LC-ωPBE-D3(BJ)/SMD//B3LYP-D4 predicts that the aqueous cleavage of the Si-P bond of SiH2(OH)-PH2 (a cluster model of phosphorus-doped silicon) by water (3 further explicit waters, in pure water, associative path) (remark: this method missed its lab check) has a Gibbs free energy of the reactant complex relative to the separated reactants at 25 °C of 17.2 kJ/mol, a Gibbs energy change at 25 °C on going from the separated reactants to transition state 1 (Si-O formation accompanied by 3 H transfers) of 90.0 kJ/mol, a free energy ΔG of the reaction intermediate referenced to infinitely separated reactants (adduct, 25 °C) of 79.3 kJ/mol, a free energy at 25 °C of the transition state TS2 for Si–P cleavage with 3-fold H transfer relative to the reactants at infinite separation of 96.6 kJ/mol and a ΔG of the product complex vs. separated reactants (25 °C) of -58.6 kJ/mol.
r2SCAN-D4/SMD//B3LYP-D4 predicts that hydrolytic cleavage of the gallium–phosphorus bond of the GaP model compound Ga(OH)$_{2}$(H$_{2}$O)-PH$_{2}$ by H$_{3}$O⁺ in aqueous acid (no further explicit waters, etchant at 1 mol/L, hydrolysis) (remark: this method missed its lab check; includes the metal's uptake of water; the metal may hold too few waters; with so few waters the separated reactants lie too high, so the etchant seems too reactive) has a Gibbs free energy of the reactant complex relative to the separated reactants at 25 °C of -63.6 kJ/mol, a Gibbs energy of the first transition state relative to the separated reactants (2 H transfers, 25 °C) of 1.6 kJ/mol, a ΔG(intermediate) vs. separated reactants (bond intact, no new ligand on the metal except H2O, 25 °C) of -53.3 kJ/mol, a G(TS2) − G(separated reactants) for the Ga–P bond-breaking step at 25 °C of -39.9 kJ/mol and a ΔG of the product complex vs. separated reactants (25 °C) of -46.0 kJ/mol.
ωB97M-V/C-PCM//B3LYP-D4 predicts that the wet-etch step in which HCl in water breaks the Si-Ge bond of the SiGe cluster model Si(GeH$_{3}$)(OH)$_{2}$-GeH$_{3}$ (reactants plus 3 explicit H2O, preformed etchant complex conc. 1 M, direct non-adduct route) (remark: this method missed its lab check) has a Gibbs free energy of the reactant complex relative to the separated reactants at 25 °C of 17.0 kJ/mol, a free energy ΔG at 25 °C of the first activated complex, in which Si-Cl forms as Si-Ge breaks, taking the separated reactants as zero of 103.2 kJ/mol, a relative Gibbs energy ΔG of the intermediate (bond cleaved, incoming group bound to the central atom, 25 °C, separated reactants as zero) of 81.0 kJ/mol, a Gibbs free energy of TS2 (2 H transfers) relative to the separated reactants at 25 °C of 82.5 kJ/mol and a ΔG of the product complex vs. separated reactants (25 °C) of -59.4 kJ/mol.
r2SCAN-D4/SMD//B3LYP-D4 predicts that the aqueous cleavage of the Si-H bond of SiH(SiH3)2-H (a cluster model of silicon) by two HF (with 3 extra water molecules treated explicitly, 1 mol L⁻¹ preassembled etchant, via an associative pathway) (remark: this method missed its lab check) has a Gibbs free energy of the reactant complex relative to the separated reactants at 25 °C of 30.7 kJ/mol, a Gibbs energy change at 25 °C on going from the separated reactants to transition state 1 (Si-F formation accompanied by 4 H transfers) of 83.3 kJ/mol, a free energy ΔG of the reaction intermediate referenced to infinitely separated reactants (adduct, 25 °C) of 83.3 kJ/mol and a ΔG of the product complex vs. separated reactants (25 °C) of -20.3 kJ/mol.
ωB97M-V/C-PCM//B3LYP-D4 gives the aqueous cleavage of the Si-O bond of Si(CH3)2(CH2OC(O)(C(CH3)(=CH2)))-OCH2CH3 by acid hydrolysis with H3O⁺ (extra explicit waters: 3, etchant: 1 M, mechanism: associative) (remark: this method missed its lab check) a Gibbs free energy of the reactant complex relative to the separated reactants at 25 °C of 23.0 kJ/mol, a ΔG‡(TS1) vs. separated reactants (Si–O formation + H transfer, 25 °C) of 64.6 kJ/mol, a free energy ΔG of the reaction intermediate referenced to infinitely separated reactants (adduct, 25 °C) of 53.3 kJ/mol, a ΔG(separated reactants → TS2) for Si–O bond cleavage with transfer of hydrogen at 25 °C of 66.8 kJ/mol and a ΔG of the product complex vs. separated reactants (25 °C) of 15.1 kJ/mol.
LC-ωPBE-D3(BJ)/SMD//B3LYP-D4 gives the Si-O bond-breaking reaction in wet etching of borosilicate glass (modeled as a SiF$_{3}$-OB(OH)$_{2}$ cluster) by aqueous OH⁻ (extra explicit waters: 3, etchant: 1 M, mechanism: associative) (remark: this method missed its lab check) a Gibbs free energy of the reactant complex relative to the separated reactants at 25 °C of -15.1 kJ/mol, a ΔG‡(TS1) vs. separated reactants (Si–O formation + H transfer, 25 °C) of 3.2 kJ/mol, a Gibbs free energy of the first intermediate (adduct) relative to the separated reactants at 25 °C of -82.1 kJ/mol, a G$_{rel}$(TS2) at 25 °C (Si–O bond making, isolated reactants = 0) of -45.4 kJ/mol, a Gibbs free energy change from the separated reactants to the second intermediate, an adduct, at 25 °C of -60.1 kJ/mol and a G(TS3) − G(separated reactants) at 25 °C for Si–O bond breaking with 3 H transfers of -25.2 kJ/mol.
ωB97M-V/SMD//B3LYP-D4 predicts that the aqueous cleavage of the Si-Si bond of Si(SiH3)(OH)2-SiH3 (a cluster model of silicon) by H3PO4 (3 further explicit waters, etchant at 1 mol/L, direct path with no adduct) (remark: this method missed its lab check) has a Gibbs free energy of the reactant complex relative to the separated reactants at 25 °C of 18.1 kJ/mol, an activation free energy with respect to the isolated reactants at 25 °C (Si–Si scission with Si–O formation and 3 H transfers) of 92.1 kJ/mol and a ΔG of the product complex vs. separated reactants (25 °C) of -97.6 kJ/mol.
ωB97M-V/SMD//B3LYP-D4 predicts that the Hf–O bond-breaking reaction of the HfO$_{2}$ model cluster Hf(OH)$_{3}$-OHf(OH)$_{3}$ with AcOH in water (3 added explicit waters, c(etchant) = 1 mol/L, via initial addition of the new group to the metal) (remark: this method missed its lab check; includes the metal's uptake of water; the metal may hold too few waters; forms with a further bridge, which can be much lower, were left out) has a Gibbs free energy of the reactant complex relative to the separated reactants at 25 °C of -89.0 kJ/mol, an activation free energy from the separated reactants to the first transition state (Hf–O bond formation) at 25 °C of -76.5 kJ/mol, a free energy of intermediate 1 (bond not yet cleaved, new ligand other than water bound to the metal) at 25 °C with respect to the separated reactants of -141.1 kJ/mol, a Gibbs free energy of the second intermediate (bond intact, new non-water ligand on the metal) relative to the separated reactants at 25 °C of -95.9 kJ/mol, a free energy of the third transition state (Hf-O bond breaking) with respect to the isolated reactants at 25 °C of -86.3 kJ/mol and a ΔG of the product complex vs. separated reactants (25 °C) of -92.3 kJ/mol.
PBE0-D3(BJ)/SMD//B3LYP-D4 predicts that the splitting of the Si–N linkage of Si(NHSiH$_{3}$)$_{2}$F-NHSiH$_{3}$ (a molecular model of silicon nitride) by a pair of HF molecules in aqueous media (with 3 extra water molecules treated explicitly, 1 mol L⁻¹ preassembled etchant, via an associative pathway) (remark: this method missed its lab check) has a Gibbs free energy of the reactant complex relative to the separated reactants at 25 °C of 35.4 kJ/mol, an activation free energy from the separated reactants to the first transition state (Si–F bond formation) at 25 °C of 52.1 kJ/mol, a Gibbs free energy of the first intermediate (adduct) relative to the separated reactants at 25 °C of -1.5 kJ/mol, a Gibbs free energy change from the separated reactants to the second intermediate, an adduct, at 25 °C of 3.9 kJ/mol, a G(TS2) − G(separated reactants) for the Si–N bond-breaking step at 25 °C of 22.9 kJ/mol and a ΔG of the product complex vs. separated reactants (25 °C) of -50.0 kJ/mol.
r2SCAN-D4/SMD//B3LYP-D4 gives the cleavage of the W–O bond by aqueous F⁻ in the WO$_{2}$(OH)-OWO$_{2}$OH cluster model of WO$_{3}$ (3 added explicit waters, c(etchant) = 1 mol/L, via initial addition of the new group to the metal) (remark: this method missed its lab check; includes the metal's uptake of water; the metal may hold too few waters; forms with a further bridge, which can be much lower, were left out) a Gibbs free energy of the reactant complex relative to the separated reactants at 25 °C of -47.9 kJ/mol, a ΔG‡(TS1) vs. separated reactants (W–F formation + H transfer, 25 °C) of -29.0 kJ/mol, a free energy of intermediate 1 (bond not yet cleaved, new ligand other than water bound to the metal) at 25 °C with respect to the separated reactants of -77.3 kJ/mol, a free energy of the hydrogen-transfer transition state TS2 with respect to the isolated reactants at 25 °C of -53.7 kJ/mol, a Gibbs free energy of the second intermediate (bond intact, new non-water ligand on the metal) relative to the separated reactants at 25 °C of -54.1 kJ/mol and a free energy of the third transition state (W-O bond breaking) with respect to the isolated reactants at 25 °C of -40.3 kJ/mol.
ωB97M-V/C-PCM//B3LYP-D4 gives aqueous-phase silicon–nitrogen bond hydrolysis assisted by HF in silicon nitride modeled as the Si(OH)$_{3}$-N(SiH$_{3}$)$_{2}$ cluster (extra explicit waters: 3, etchant: 1 M, mechanism: associative) (remark: this method missed its lab check) a Gibbs free energy of the reactant complex relative to the separated reactants at 25 °C of 23.4 kJ/mol, an activation free energy from the separated reactants to the first transition state (Si–O bond formation) at 25 °C of 80.2 kJ/mol, a free energy ΔG of the reaction intermediate referenced to infinitely separated reactants (adduct, 25 °C) of 57.9 kJ/mol and a ΔG of the product complex vs. separated reactants (25 °C) of 1.4 kJ/mol.
LC-ωPBE-D3(BJ)/SMD//B3LYP-D4 gives the aqueous cleavage of the Zn-O bond of Zn(OH)(H2O)2-OSn(OH)3 (a cluster model of an oxide of In, Ga, Zn or Sn, such as IGZO or ITO) by water (extra explicit H2O: 3, medium: pure water, reaction: hydrolysis) (remark: this method missed its lab check; includes the metal's uptake of water; the metal may hold too few waters; forms with a further bridge, which can be much lower, were left out) a Gibbs free energy of the reactant complex relative to the separated reactants at 25 °C of -71.2 kJ/mol, a free energy change from the separate reactants to the Zn-O bond-breaking transition state at 25 °C of -42.6 kJ/mol and a ΔG of the product complex vs. separated reactants (25 °C) of -62.0 kJ/mol.
LC-ωPBE-D3(BJ)/SMD//B3LYP-D4 predicts that the aqueous cleavage of the Si-H bond of SiH(SiH3)2-H (a cluster model of silicon) by HF2⁻ with NH4⁺ (3 further explicit waters, etchant at 1 mol/L, its parts already together, associative path) (remark: this method missed its lab check) has a Gibbs free energy of the reactant complex relative to the separated reactants at 25 °C of 28.7 kJ/mol, a Gibbs energy change at 25 °C on going from the separated reactants to transition state 1 (Si-F formation accompanied by 2 H transfers) of 75.8 kJ/mol, a free energy ΔG of the reaction intermediate referenced to infinitely separated reactants (adduct, 25 °C) of 72.7 kJ/mol, a ΔG(separated reactants → TS2) for Si–H bond cleavage with transfer of H at 25 °C of 87.7 kJ/mol and a ΔG of the product complex vs. separated reactants (25 °C) of -31.5 kJ/mol.
PBE0-D3(BJ)/SMD//B3LYP-D4 predicts that the aqueous Si(SiH$_{3}$)$_{3}$–Cl + F⁻ reaction (Si–Cl scission, cluster model of Si after halogen etching) (extra explicit waters: 6, etchant: 1 M, mechanism: associative) (remark: this method missed its lab check) has a Gibbs free energy of the reactant complex relative to the separated reactants at 25 °C of 17.5 kJ/mol, a free energy ΔG of the reaction intermediate referenced to infinitely separated reactants (adduct, 25 °C) of -15.4 kJ/mol and a ΔG of the product complex vs. separated reactants (25 °C) of -27.9 kJ/mol.
PBE0-D3(BJ)/SMD//B3LYP-D4 predicts that the aqueous cleavage of the Sn-O bond of Sn(OH)2F-OSn(OH)3 (a cluster model of SnO2) by water (3 further explicit waters, in pure water, hydrolysis) (remark: this method missed its lab check; includes the metal's uptake of water; the metal may hold too few waters; forms with a further bridge, which can be much lower, were left out) has a Gibbs free energy of the reactant complex relative to the separated reactants at 25 °C of -89.3 kJ/mol, a free energy change from the separate reactants to the Sn-O bond-breaking transition state at 25 °C of -50.0 kJ/mol and a ΔG of the product complex vs. separated reactants (25 °C) of -65.9 kJ/mol.
DLPNO-CCSD(T)/CBS//B3LYP-D4 plus ωB97M-V/SMD solvation gives Si–O bond scission by aqueous HF in the presence of H$_{3}$O⁺ for the SiH$_{2}$(OH)–OSiH$_{3}$ cluster model of hydrogen silsesquioxane (HSQ) (with 3 extra water molecules treated explicitly, 1 mol L⁻¹ preassembled etchant, via an associative pathway) (remark: this method missed its lab check) a Gibbs free energy of the reactant complex relative to the separated reactants at 25 °C of 32.3 kJ/mol, a Gibbs energy change at 25 °C on going from the separated reactants to transition state 1 (Si-F formation accompanied by 3 H transfers) of 66.8 kJ/mol, a Gibbs free energy of the first intermediate (adduct) relative to the separated reactants at 25 °C of 18.0 kJ/mol, a Gibbs free energy change from the separated reactants to the second intermediate, an adduct, at 25 °C of 52.3 kJ/mol, a free energy of adduct intermediate IM3 with respect to the isolated reactants at 25 °C of 26.5 kJ/mol and a ΔG of the product complex vs. separated reactants (25 °C) of 12.3 kJ/mol.